Calculated properties

RPA@r2SCAN run on CrMoTa2 in P4/mmm finished: energy of formation = -0.1 eV per atom